Simulation summary

tetragonal BaSe2Te (space group P-42_1m); MACE-MPA-0 (machine-learned potential); shear modulus (Hill average): 13.63 GPa; Young's modulus (Hill average): 35.26 GPa; elastic constant C11: 43.82 GPa; elastic constant C12: 27.35 GPa; elastic constant C13: 15.72 GPa; elastic constant C33: 50.99 GPa
monoclinic KLiCdSe2 (space group C2/m); SevenNet-0 (machine-learned potential); shear modulus (Hill average): 9.51 GPa; Young's modulus (Hill average): 25.06 GPa; Poisson's ratio (Hill average): 0.317; longitudinal speed of sound in a polycrystal: 3.124 km/s; transverse speed of sound in a polycrystal: 1.617 km/s; elastic Debye temperature: 175.6 K
rhombohedral MgPb2Sn2S5 (space group R3m); PET-OMAD-S (machine-learned potential); shear modulus (Hill average): 29.51 GPa; Young's modulus (Hill average): 75.89 GPa; elastic constant C11: 89.73 GPa; elastic constant C12: 34.87 GPa; elastic constant C13: 47.84 GPa; elastic constant C33: 92.95 GPa
ScNbBi (space group I4/mmm); PET-OMAD-S (machine-learned potential); shear modulus (Hill average): 41.57 GPa; Young's modulus (Hill average): 108.7 GPa; elastic constant C11: 127.1 GPa; elastic constant C12: 93.22 GPa; elastic constant C13: 56.28 GPa; elastic constant C33: 184.6 GPa
Rb2Ga2PbSn (space group P4mm); MACE-MPA-0 (machine-learned potential); shear modulus (Hill average): 7.94 GPa; Young's modulus (Hill average): 19.93 GPa; elastic constant C11: 24.75 GPa; elastic constant C12: 10.82 GPa; elastic constant C13: 8.17 GPa; elastic constant C33: 19.82 GPa
monoclinic In4AlAs5 (space group Cm); PET-OMat-S (machine-learned potential); shear modulus (Hill average): 27.87 GPa; Young's modulus (Hill average): 70.80 GPa; Poisson's ratio (Hill average): 0.270; Vickers hardness (empirical estimate): 4.208 GPa; longitudinal speed of sound in a polycrystal: 4.185 km/s; transverse speed of sound in a polycrystal: 2.348 km/s
tetragonal Ti3Cu2Al (space group P4/mmm); PET-OMat-S (machine-learned potential); shear modulus (Hill average): 43.23 GPa; Young's modulus (Hill average): 115.5 GPa; elastic constant C11: 140.1 GPa; elastic constant C12: 102.1 GPa; elastic constant C13: 103.5 GPa; elastic constant C33: 155.3 GPa
monoclinic CoNiCu5 (space group Cm); EAM (force field); shear modulus (Hill average): 59.60 GPa; Young's modulus (Hill average): 155.0 GPa; Poisson's ratio (Hill average): 0.300; longitudinal speed of sound in a polycrystal: 4.842 km/s; transverse speed of sound in a polycrystal: 2.587 km/s; elastic Debye temperature: 380.1 K
orthorhombic ReFe (space group Pmma); PET-OMat-S (machine-learned potential); shear modulus (Hill average): 104.4 GPa; Young's modulus (Hill average): 277.7 GPa; Poisson's ratio (Hill average): 0.330; longitudinal speed of sound in a polycrystal: 5.098 km/s; transverse speed of sound in a polycrystal: 2.569 km/s; elastic Debye temperature: 367.6 K
tetragonal ScPtNS (space group P4/mmm); PET-OMat-S (machine-learned potential); shear modulus (Hill average): 50.11 GPa; Young's modulus (Hill average): 135.7 GPa; elastic constant C11: 327.4 GPa; elastic constant C12: 154.4 GPa; elastic constant C13: 52.15 GPa; elastic constant C33: 259.8 GPa
cubic Nb6GaPt (space group Pm-3); SevenNet-0 (machine-learned potential); shear modulus (Hill average): 47.12 GPa; Young's modulus (Hill average): 129.8 GPa; elastic constant C11: 262.9 GPa; elastic constant C12: 133.7 GPa; elastic constant C44: 38.06 GPa; Poisson's ratio (Hill average): 0.378
In4GaPAs4 (space group Imm2); SevenNet-0 (machine-learned potential); shear modulus (Hill average): 20.51 GPa; Young's modulus (Hill average): 53.72 GPa; Poisson's ratio (Hill average): 0.310; Vickers hardness (empirical estimate): 3.096 GPa; longitudinal speed of sound in a polycrystal: 3.793 km/s; transverse speed of sound in a polycrystal: 1.991 km/s
Sb2S2Se (space group R3m); PET-OMAD-S+D3(BJ) (machine-learned potential); shear modulus (Hill average): 22.24 GPa; Young's modulus (Hill average): 57.66 GPa; elastic constant C11: 84.47 GPa; elastic constant C12: 30.33 GPa; elastic constant C13: 35.25 GPa; elastic constant C33: 58.47 GPa
monoclinic FeCoNi2B4 (space group Pm); MACE-MPA-0 (machine-learned potential); shear modulus (Hill average): 111.9 GPa; Young's modulus (Hill average): 293.5 GPa; Poisson's ratio (Hill average): 0.311; longitudinal speed of sound in a polycrystal: 7.491 km/s; transverse speed of sound in a polycrystal: 3.923 km/s; elastic Debye temperature: 657.0 K
tetragonal Tl4O5Te (space group I4/m); SevenNet-l3i5 (machine-learned potential); shear modulus (Hill average): 9.27 GPa; Young's modulus (Hill average): 23.43 GPa; elastic constant C11: 16.68 GPa; elastic constant C12: 7.15 GPa; elastic constant C13: 10.43 GPa; elastic constant C33: 100.0 GPa
orthorhombic Mo3C (space group Pnma); PET-OMat-S (machine-learned potential); shear modulus (Hill average): 94.79 GPa; Young's modulus (Hill average): 255.3 GPa; Poisson's ratio (Hill average): 0.347; longitudinal speed of sound in a polycrystal: 6.458 km/s; transverse speed of sound in a polycrystal: 3.128 km/s; elastic Debye temperature: 446.9 K
Hf4Mo (space group R-3m), on the lattice of Ta4Mo; PET-OMat-S (machine-learned potential); shear modulus (Hill average): 52.63 GPa; Young's modulus (Hill average): 145.4 GPa; elastic constant C11: 284.8 GPa; elastic constant C12: 178.5 GPa; elastic constant C13: 157.0 GPa; elastic constant C33: 281.5 GPa
tetragonal Ce2IrRh5B2 (space group I4/mmm); MACE-MPA-0 (machine-learned potential); shear modulus (Hill average): 59.26 GPa; Young's modulus (Hill average): 161.6 GPa; elastic constant C11: 274.5 GPa; elastic constant C12: 173.8 GPa; elastic constant C13: 139.8 GPa; elastic constant C33: 316.2 GPa
Pd2Cu3Au3 (space group P2/m); EAM (force field); shear modulus (Hill average): 37.15 GPa; Young's modulus (Hill average): 103.1 GPa; Poisson's ratio (Hill average): 0.388; longitudinal speed of sound in a polycrystal: 3.799 km/s; transverse speed of sound in a polycrystal: 1.625 km/s; elastic Debye temperature: 223.3 K
monoclinic Ba2SrO3 (space group C2/m), C2 order; SevenNet-0 (machine-learned potential); shear modulus (Hill average): 33.61 GPa; Young's modulus (Hill average): 86.51 GPa; highest zone-centre vibration of the computed cell: 375.4 cm⁻¹; energy relative to the Immm order: -1.043 meV/atom; Poisson's ratio (Hill average): 0.287; longitudinal speed of sound in a polycrystal: 4.511 km/s
Hf4AuHgC2 (space group P-6m2); MACE-MPA-0 (machine-learned potential); shear modulus (Hill average): 66.13 GPa; Young's modulus (Hill average): 171.7 GPa; elastic constant C11: 236.0 GPa; elastic constant C12: 94.11 GPa; elastic constant C13: 94.90 GPa; elastic constant C33: 238.6 GPa
tetragonal PdAuCu2In8 (space group I4/mmm); PET-OMat-S (machine-learned potential); shear modulus (Hill average): 23.93 GPa; Young's modulus (Hill average): 63.05 GPa; elastic constant C11: 87.67 GPa; elastic constant C12: 41.21 GPa; elastic constant C13: 42.56 GPa; elastic constant C33: 90.17 GPa
monoclinic AlGaIn6N6P2 (space group Cm); SevenNet-0 (machine-learned potential); shear modulus (Hill average): 32.32 GPa; Young's modulus (Hill average): 86.85 GPa; Poisson's ratio (Hill average): 0.343; Vickers hardness (empirical estimate): 4.881 GPa; longitudinal speed of sound in a polycrystal: 4.881 km/s; transverse speed of sound in a polycrystal: 2.384 km/s
Zr4HfCrN6 (space group C2/m); MACE-MPA-0 (machine-learned potential); shear modulus (Hill average): 82.66 GPa; Young's modulus (Hill average): 212.1 GPa; Poisson's ratio (Hill average): 0.283; longitudinal speed of sound in a polycrystal: 6.127 km/s; transverse speed of sound in a polycrystal: 3.370 km/s; elastic Debye temperature: 476.6 K